Simulation summary

Crystal & Symmetry & Method & Result \\
\hline
lithium platinum aluminum germanide Li4Pt2AlGe & P-4m2 & r²SCAN & width of hyperbolic range 0.00 eV; mean interband ε2 from 800 to 2500 nm 35 \\
K2CeBiSe4 & P2/m & r2SCAN+rVV10 & mean Bader charge (K) 0.80 e; mean Bader charge (Ce) 1.81 e; mean Bader charge (Bi) 1.20 e; mean Bader charge (Se) -1.15 e \\